DFT results

When orthorhombic AgPtCuAl (Pmmm) is calculated with r²SCAN (remark: doubtful: the cell and its end members may not have kept one structure), the E_mix (ref. Pt2CuAl and Ag2CuAl, both P4/mmm) is 8.251 meV per atom.